DFT results

| crystal | symmetry | system | method | remark | result |
|---|---|---|---|---|---|
| AlN(0001) with OH (θ = 3/4) and H<sub>2</sub>O (θ = 1/4) coadsorbed on separate top-layer Al atoms | - | Si atom (bonded to 4 Cl, and to O of the surface) of intact adsorbed SiCl4, coverage 1.00 per nm² | r²SCAN ΔSCF on r²SCAN+rVV10 geometries | its lab check passed, but had no case like this; the slab has an unscreened polarization field; the surface is metastable, as it has a lower form; partly dissociated, with a bond stretched by over 18%; the slab's own field lowers the top's lines by roughly 0.55 eV against the substrate's; a bond of the surface opens | core-level Si 2p3/2 binding energy (from the vacuum level of the adsorbate-free surface, calibrated to one measured line) 108.00 eV |
| zinc-blende GaP | F-43m | N on P's site next to interstitial H, charge -1 | r2SCAN | such values missed their lab check, which had only other elements; one k-point can split like atoms by about 0.3 eV | initial-state Ga 2p binding-energy shift from the perfect crystal (mean over 2 atoms 1.5 Å from the defect's centre) -0.19 eV; initial-state Ga 2p binding-energy shift from the perfect crystal (mean over 2 atoms 2.9 Å from the defect's centre) -0.07 eV; initial-state P 2p binding-energy shift from the perfect crystal (mean over 4 atoms 3.2 Å from the defect's centre) -0.43 eV; initial-state Ga 2p binding-energy shift from the perfect crystal (mean over 2 atoms 3.6 Å from the defect's centre) -0.38 eV; initial-state P 2p binding-energy shift from the perfect crystal (mean over 2 atoms 3.8 Å from the defect's centre) -0.42 eV; initial-state P 2p binding-energy shift from the perfect crystal (one atom 4.3 Å from the defect's centre) -0.27 eV |
| gas-phase reaction Ni(CO)3(CNMe) → Ni(CO)3 + CNMe | - | CNMe: methyl isocyanide | ωB97M-V//PBE0-D3(BJ) | this method missed its lab check; unsure, as CCSD(T) disagrees | Gibbs energy of reaction at 700 K and 1 bar 2 kJ/mol |
| TiO(CH<sub>3</sub>CH(CH<sub>3</sub>)O) surface species on N/Ti-terminated TiN(100) | - | - | RPBE//rev-vdW-DF2 | the same calculation in rev-vdW-DF2 missed its lab check | formation energy (against Ti(s), CH4(g), H2O(g) and H2(g)) 0.47 eV |
| NbC | Fm-3m | Pt migration by the vacancy mechanism, on Nb's site, paired with a vacancy of Nb, rich limits set by the pure elements or spontaneous vacancies, ignoring other compounds | optB86b-vdW on r²SCAN geometries | the same calculation in r2SCAN missed its lab check; diffusion in real samples may be far faster | activation energy of diffusion with equilibrium vacancies (Nb-rich) 7.03 eV; activation energy of diffusion with equilibrium vacancies (C-rich) 6.91 eV |
| V_O + 2F defect close to the GeO<sub>2</sub>/Ge(001) interface | - | 0.4 Å into the amorphous GeO2 from interface 1 | HSE06 | one site in one model; shallow levels aren't counted | stable charge across the gap of Ge 0.00 e |
| fourth intermediate in the aqueous cleavage of the Ge-N bond of GeF3-NH2 (a cluster model of the oxidised surface of a nitride of Ge) by HF2⁻ | - | 3 further explicit waters, etchant at 1 mol/L, associative path; at this point: adduct | B3LYP-D4/C-PCM | - | Ge-N distance (bond to the leaving group) 2.020 Å; Ge-O distance (new bond) 1.892 Å; angle between the new bond and the bond to the leaving group 93 degrees |
| Si(100)-(2×1), with one NH2 and one H on each dimer, and every NH2 on the same side of the row | - | band of the antisymmetric deformation of CH3 bonded to C (mixed with the antisymmetric deformation of CH3 bonded to N; scissor of CH2 bonded to C and N; 7 modes per cell) at the reacting site after the step N-H* + Hf(NEtMe)4 → N-Hf(NEtMe)3* + HNEtMe, 1.2 nm² cell | PBEsol | not checked against measurements; the product may have lower forms | infrared intensity (per cell, field normal to the surface) 9.8 km/mol |
| InAl<sub>3</sub>As<sub>4</sub> | P-43m, No. 215 | K interstitial, an ordered alloy, with the pure elements as reservoirs | rev-vdW-DF2 with HSE06 band edges | a lower state may be missing; not checked against measurements | formation energy with Fermi level in mid gap 2.21 eV; most stable charge with Fermi level in mid gap 1 e |
| β-Ga<sub>2</sub>O<sub>3</sub> | - | complex of Ga-site Be and Ga-site Sn, in its lowest form at each charge | HSE06 | not checked against measurements | lowest principal value of the elastic dipole (positive if it expands the crystal) (charge 0) -2.5 eV; middle principal value of the elastic dipole (positive if it expands the crystal) (charge 0) -1.6 eV; highest principal value of the elastic dipole (positive if it expands the crystal) (charge 0) -0.7 eV |
| NiSi | Pnma, No. 62 | C-N pair (both atoms off-center substitutionals on Ni sites), MnP type structure, 96-site supercell, 2.58 Å apart, on lattice sites 2.65 Å apart, sharing no host neighbours, C beside 3 Si and 1 Ni, N beside 3 Si | r2SCAN | - | change in the relaxation volume on pairing -0.4 Å³; largest displacement of a host atom 0.57 Å; Bader charge of C -2.31 e; shortest C-Si distance 1.83 Å; displacement of C off the lattice site 1.09 Å; Bader charge of N -2.24 e |
| SiFN(CH3)2 adsorbed on Si/Ti-terminated Ti5Si3(0001) | - | - | rev-vdW-DF2 | the program warned about an electronic state | net Bader charge on the adsorbate -0.87 e; work function change on adsorption (one adsorbate per 1.44 nm²) -0.27 eV; highest harmonic wavenumber of the adsorbate 3041 cm-1 |
| initially clean (100) surface of ZrN after 4.8 N per nm² have each been replaced by 2 O | - | 0.84 nm² cell | r²SCAN+rVV10 | a rebuilt layer, which a real surface needn't reach | mean Bader charge before the modification (surface Zr bonded to 1 O of the added atoms) 1.92 e; mean Bader charge after the modification (surface Zr bonded to 1 O of the added atoms) 2.01 e; mean length of the intact back bonds to N before the modification (surface Zr bonded to 1 O of the added atoms) 2.284 Å; mean length of the intact back bonds to N after the modification (surface Zr bonded to 1 O of the added atoms) 2.277 Å |
| bare β-Si<sub>3</sub>N<sub>4</sub> (10-10) surface | - | C atom (in a molecule with no bond to the surface; bonded to 3 H and Ga; C-Ga 1.92 Å) of intact adsorbed GaMe3, coverage 0.76 per nm² | r²SCAN ΔSCF on r²SCAN+rVV10 geometries | its lab check passed, but had no case like this; partly dissociated, with a bond stretched by over 18%; at best metastable, as a reacted form is lower; less sure, as electrons probably drifted into a level that the hole pulls down; a charge-transfer final state, so the main line may lie higher | core-level C 1s binding energy (from the vacuum level of the adsorbate-free surface, calibrated to one measured line) 291.72 eV |
| ScAl | Pm-3m, No. 221 | suspended (100)-oriented film, 0.84 nm in thickness,, 5 atomic layers, both faces Al-terminated, 300 K, current along [010] | RPBE on rescaled r²SCAN geometries | not checked against measurements | ballistic conductance per width (Fermi level shifted by -0.2 eV) 5.32 G₀/nm; ballistic conductance per width (Fermi level shifted by -0.1 eV) 5.34 G₀/nm; ballistic conductance per width (Fermi level shifted by +0.1 eV) 4.39 G₀/nm; ballistic conductance per width (Fermi level shifted by +0.2 eV) 3.75 G₀/nm |
| wurtzite AlN alloyed with Zn at 4.17% of the metal sites and O at 4.17% of the non-metal sites | - | stress-free, one quasi-random Al46Zn2N46O2 cell, uniform polarization reversal through the layered hexagonal structure | HSE06 on r²SCAN+rVV10 geometries | - | theoretical band gap (at the transition state) 4.5 eV |
| ZB GaAs | - | complex of Ga-site B and As-site O, charge 0, spin 1/2, about C3v symmetry, nucleus: As with 4 Ga at 2.45 to 2.46 Å, 5.85 Å from the atom with the most spin, mean of 3 alike | DD-PBE0 on HSE06 geometries | this charge is never the stable one; the isotropic part lacks core polarization | isotropic ⁷⁵As hyperfine coupling a 76.4 MHz; axial ⁷⁵As hyperfine coupling b (A∥ = a + 2b) 6.54 MHz |
| amorphous Ta2O5 with 4.7 OH per nm² | - | O atom (bonded to H and C; donating an H bond to O) of intact adsorbed acetic acid, coverage 0.79 per nm² | r²SCAN+rVV10 | one small patch, and a learned potential made the glass; the surface is metastable, as it has a lower form; at best metastable, as a reacted form is lower | bond length O-H 1.00 Å; bond length O-C 1.31 Å; hydrogen-bond length from H to its acceptor (donated to O) 1.68 Å; height above the adsorbate-free surface's top heavy atom -1.6 Å |
| OH-terminated α-cristobalite SiO<sub>2</sub>(101) with 4.9 OH nm⁻² as single silanols | - | reaction O-WF5* + MeNH2 → O-WF4(NHMe)* + HF (co-reactant's ligand exchange; following O-H* + WF6 → O-WF5* + HF; the grafted W is bonded to one O of the surface), 1.63 nm² cell | HSE06-D3(BJ)//r²SCAN+rVV10 | r2SCAN+rVV10 missed its lab check on barriers; a higher saddle may lie on the way | activation barrier (from the adsorbed state) 0.89 eV; transition-state energy (relative to the separated reactants) -0.05 eV; reverse barrier (from an intermediate) 0.83 eV; overall barrier (largest rise from any state to a later one, desorption included) 0.89 eV |
| the reaction Rh(cod)(Cp)* → Rh(cyclo[CH2CH2CHCHCH2CHCHCH])(Cp)* + H* on Rh(211) precovered with 7.9 O per nm² | - | 1.78 nm² cell, cod: 1,5-cyclooctadiene | RPBE//rev-vdW-DF2 | the surface itself rearranges; the layer rearranges into a higher form than its reference, and a lower one may exist; an adsorbate's ring lies on the surface, and has nearly left its metal; the barrier may be too high, as the path starts above the reactants' lowest state; the reactant is unbound in this method, so this means little | activation barrier from the adsorbed reactant 0.87 eV |
| defective anatase TiO<sub>2</sub> (16 f.u. cell, 4 Ti → P, 1 Ti vacancy) | - | lowest arrangement found, stress-free, space group P1, the ideal anatase cell's axes a ≤ b | LDA | the same calculation in PBEsol on the r2SCAN+rVV10 structure missed its lab check | optical permittivity along a 5.13; optical permittivity along b 4.62; optical permittivity along c 4.60 |
| MoN | Pnma, No. 62 | K diffusion via vacancies, on Mo's site, paired with a vacancy of Mo, axes b < c < a, rich limits set by the pure elements or spontaneous vacancies, ignoring other compounds | PBEsol on r²SCAN geometries | the same calculation in r2SCAN missed its lab check; the perfect host can distort, which makes this less sure; a structure wasn't relaxed in its final electronic state; diffusion in real samples may be far faster | activation energy of diffusion with equilibrium vacancies (Mo-rich) 3.59 eV; activation energy of diffusion with equilibrium vacancies (N-rich) 2.52 eV |
| polar Pca2₁ HfO<sub>2</sub> with cation-site La and anion-site H fractions of 3.12% and 1.56% respectively | - | stress-free, one quasi-random Hf31LaO63H cell, single domain, axis 1 the long one and 3 along the polarization as counted from fluorite | r²SCAN+rVV10 | not checked against measurements | elastic constant C11 393 GPa; elastic constant C22 405 GPa; elastic constant C33 393 GPa; elastic constant C23 133 GPa; elastic constant C13 116 GPa; elastic constant C12 154 GPa |
| an extra Be atom in amorphous ZrB2 | - | relaxed from the largest voids, mean over sites | PBEsol on r²SCAN geometries | the same calculation in r2SCAN missed its lab check; a learned potential made the glass; single hops understate the barrier to diffusion | barrier of the easiest single hop 1.65 eV; solution energy at the easiest hop's saddle (against bulk Be) 1.18 eV |
| 4H-SiC | - | complex of Si-site Mg and Si-site Mg, on the hexagonal site of Si and the quasi-cubic site of Si, net spin 5 μB at charge +1 and 4 μB at charge 0, in a metastable form at charge 0 | r2SCAN | the spin is unsure; one charge would lose its carrier to a band; this method missed its lab check | transition level above valence band (+1/0) 0.00 eV; transition level below conduction band (+1/0) 2.61 eV |
| uncovered (0001) face of titanium | - | N atom (in NH2; bonded to 2 H, and to 3 Ti of the surface) of the adsorbed product of the step NH3 → NH2* + H* (NH3 dissociates at a bond to H), coverage 0.84 per nm² | RPBE ΔSCF on r²SCAN+rVV10 geometries | not checked against measurements; the product may have lower forms | core-level N 1s binding-energy shift (relative to N bonded to 3 H in gaseous NH3, after adding the adsorbate-free surface's work function) -2.76 eV |
| uncovered (110) face of tungsten | - | Br atom (in Br2Ti; bonded to Ti, and to W of the surface; one of 2 alike) of reacted TiBr4 (split into Br2Ti (on W) and 2 × Br (on W)), coverage 0.88 per nm² | PBEsol ΔSCF on r²SCAN+rVV10 geometries | not checked against measurements; other products may be lower | core-level Br 3d5/2 binding-energy shift (relative to Br bonded to Ti in gaseous TiBr4, after adding the adsorbate-free surface's work function) -1.76 eV |
| a-HfSiO<sub>4</sub> | - | reaction Si-O + NH3 → Si-NH2 + H-O of one molecule with one Si-O bond, at one 1.59 Å bond picked as typical, with the attacked Si bonded to 4 O, and the leaving O to 1 Si and 1 Hf at an angle of 157° to the bond | r²SCAN+rVV10 | a learned potential made the glass; the attacked bond doesn't fully break; a higher saddle may lie on the way | zero-point correction to the transition-state energy (relative to the free gas and the empty glass) -0.02 eV |
| Al(Me-amd)(C<sub>2</sub>H<sub>5</sub>)<sub>2</sub> adsorbed on Al/Rh-terminated RhAl(110) | - | Me-amd: N,N'-dimethylacetamidinate | optB88-vdW//rev-vdW-DF2 | the same calculation in rev-vdW-DF2 missed its lab check on binding energies | harmonic free energy of adsorption at 10 Pa (200 °C) -0.18 eV; harmonic free energy of adsorption at 10 Pa (300 °C) 0.16 eV |
| the intermediate in the aqueous cleavage of the Si-C bond of Si(CH3)(OH)2-CH3 (a cluster model of a low-k organosilicate) by HF2⁻ | - | 3 further explicit waters, etchant at 1 mol/L, associative path; at this point: adduct | B3LYP-D4/C-PCM | - | Si-C distance (bond to the leaving group) 1.878 Å; Si-F distance (new bond) 1.768 Å; angle between the new bond and the bond to the leaving group 94 degrees |
| HfZrO<sub>4</sub> | Pc, No. 7 | complex of Hf-site W and Hf-site Y, polar orthorhombic phase, Hf and Zr in alternate (001) planes, charge -1, spin 1, about C1 symmetry, nucleus: O with 1 W at 2.06 Å, 2 Zr at 2.11 to 2.22 Å and 1 Y at 2.35 Å, 2.06 Å from the atom with the most spin | HSE06 | - | principal ¹⁷O hyperfine value (smallest in size) 0.75 MHz; principal ¹⁷O hyperfine value (middle in size) -4.40 MHz; principal ¹⁷O hyperfine value (largest in size) 6.37 MHz; core-polarization part of the isotropic ¹⁷O hyperfine coupling 1.78 MHz |
| V<sub>2</sub>AlC | P6<sub>3</sub>/mmc, No. 194 | Ni diffusion via vacancies, on Al's site, paired with a vacancy of Al | r2SCAN | not checked against measurements; activation energies built on it missed their lab check | migration barrier (within the (001) plane) 0.88 eV; top of the highest hop in which the guest moves (above the lowest guest-vacancy pair) 0.88 eV |